DFT results

crystal	case	theory	remark	lowest-formation-energy charge state across the whole amorphous InGaZnO₄ band gap [e]
Al replacing Ga near the interface of an amorphous Al₂O₃ layer on amorphous InGaZnO₄	interface 1, depth 6.3 Å into a-InGaZnO₄, 4 oxygen neighbors	r²SCAN	one site in one model; shallow levels aren't counted	0.00
Sn replacing Ga near the interface of an amorphous HfO₂ layer on amorphous InGaZnO₄	a-InGaZnO₄ side of interface 1, d = 1.1 Å	HISS	one site in one model; shallow levels aren't counted; a lower state of another sort isn't counted	1